CaGaAlS4 [P4/nbm] was studied in vdW-DF3-opt1, where its hole eff. mass (directional harmonic avg.) equals 0.764 m_e.
LiTiNO [Pmmn] was studied in SCAN (remark: doubtful), where its hole eff. mass (directional harmonic avg.) equals 0.363 m_e.
Ge3Si11 [R3m] was studied in r2SCAN+SOC, where its hole eff. mass (directional harmonic avg.) equals 0.195 m_e.
Within EV93, CdLiSb [P6₃mc] is found to have a hole eff. mass (directional harmonic avg.) of 0.080 m_e.
BaSrNF [R3m] was studied in r2SCAN (remark: doubtful), where its hole eff. mass (directional harmonic avg.) equals 5.510 m_e.
AsBrCl₂ [P1] was studied in HLE17 (remark: doubtful), where its hole eff. mass (directional harmonic avg.) equals 2.058 m_e.
Within TASK, Zn3AsCl2I [Pm] is found to have a hole eff. mass (directional harmonic avg.) of 0.391 m_e.
Within LDA, Cu2CdSiS2Te2 [C2] is found to have a hole eff. mass (directional harmonic avg.) of 0.215 m_e, an isotropic shear modulus μ (Hill approximation) of 27.96 GPa, a modulus of elasticity (Hill average) of 74.38 GPa, a Poisson's ratio (Hill) of 0.330 and an aggregate compressional wave velocity VP of 4.489 km s⁻¹.
Within WC, OPoSr₂ [P4/nmm] is found to have a hole eff. mass (directional harmonic avg.) of 0.527 m_e.
CsRbSe [P4₂/mmc] was studied in r2SCAN, where its hole eff. mass (directional harmonic avg.) equals 2.090 m_e, its isotropic shear modulus μ (Hill approximation) equals 5.32 GPa, its modulus of elasticity (Hill average) equals 14.17 GPa, its elastic tensor component C11 equals 21.28 GPa and its elastic tensor component C12 equals 11.61 GPa.
Within r2SCAN, AlAuTe₂ [R3̄m] is found to have a hole eff. mass (directional harmonic avg.) of 0.384 m_e.
Within SCAN+rVV10, HfLaNaO₆Sn [R3] (remark: doubtful) is found to have a hole eff. mass (directional harmonic avg.) of 2.544 m_e and a mixing enthalpy with respect to R3 NaLaSn₂O₆ and R3 NaLaHf₂O₆ of -10.63 meV atom⁻¹.
Cs₂S₂Te [Cmc2₁] was studied in r2SCAN, where its hole eff. mass (directional harmonic avg.) equals 4.912 m_e.
Within r2SCAN, Cd3Zn4S6Se [R3m] is found to have a hole eff. mass (directional harmonic avg.) of 0.457 m_e.
In2SSe2 [Imm2] was studied in r2SCAN (remark: doubtful), where its hole eff. mass (directional harmonic avg.) equals 1.290 m_e.
AsRb₃Se₄ [I4̄3m] was studied in LDA, where its hole eff. mass (directional harmonic avg.) equals 1.350 m_e.
TiGe2O6 [P-31m] was studied in r2SCAN+D3(BJ), where its hole eff. mass (directional harmonic avg.) equals 1.064 m_e.
Ge₃PbSe₂Te₂ [Cm] was studied in SG4 (remark: doubtful: the gap is so narrow that the bands may be inverted), where its hole eff. mass (directional harmonic avg.) equals 0.068 m_e.
Within r2SCAN, GaInMg₃O₆ [R3m] (remark: doubtful) is found to have a hole eff. mass (directional harmonic avg.) of 2.227 m_e.
AsB₅P₃Sb [R3m] was studied in r2SCAN, where its hole eff. mass (directional harmonic avg.) equals 0.318 m_e.
Within vdW-DF-C09, Cu₃Se₃TaTe [R3m] is found to have a hole eff. mass (directional harmonic avg.) of 0.517 m_e.
AlO₄V [F4̄3m] was studied in LDA (remark: doubtful), where its hole eff. mass (directional harmonic avg.) equals 1.714 m_e.
Within r2SCAN, ordered KBr₀.₇₅Cl₀.₂₅ [Imm2] is found to have a hole eff. mass (directional harmonic avg.) of 1.873 m_e, a maximum zone-centre phonon frequency ω_max of the modelled cell of 145.6 1/cm and a mixing enthalpy with respect to P63/mmc KCl and P63/mmc KBr of 3.748 meV atom⁻¹.
CCl₂La₂ [P3̄m1] was studied in r2SCAN+D3(BJ), where its hole eff. mass (directional harmonic avg.) equals 2.154 m_e, its isotropic shear modulus μ (Hill approximation) equals 17.65 GPa, its modulus of elasticity (Hill average) equals 45.08 GPa, its elastic tensor component C11 equals 93.95 GPa and its elastic tensor component C12 equals 37.87 GPa.
Ga₂SSe₂TeZn [P1] was studied in mBJ, where its hole eff. mass (directional harmonic avg.) equals 0.479 m_e.
Within AM05, NaLi2F3 [Immm] (remark: doubtful) is found to have a hole eff. mass (directional harmonic avg.) of 2.442 m_e.
O₄Zn₂Zr [Fd3̄m] was studied in vdW-DF3-opt2 (remark: doubtful), where its hole eff. mass (directional harmonic avg.) equals 1.274 m_e.
HgMg₃Se₂Te₂ [R3m] was studied in LDA, where its hole eff. mass (directional harmonic avg.) equals 0.157 m_e.
Within LDA, CsCa2InCl6 [R3] is found to have a hole eff. mass (directional harmonic avg.) of 3.296 m_e.
Au₂S₃Si [Cmc2₁] was studied in PBEsol, where its hole eff. mass (directional harmonic avg.) equals 0.679 m_e, its isotropic shear modulus μ (Hill approximation) equals 8.75 GPa, its modulus of elasticity (Hill average) equals 22.06 GPa, its Poisson's ratio (Hill) equals 0.261 and its aggregate compressional wave velocity VP equals 2.088 km s⁻¹.
AcLuS₃ [Cmcm] was studied in r2SCAN, where its hole eff. mass (directional harmonic avg.) equals 0.533 m_e.
SrAl2Te4 [P4/nbm] was studied in MN15-L, where its hole eff. mass (directional harmonic avg.) equals 0.588 m_e.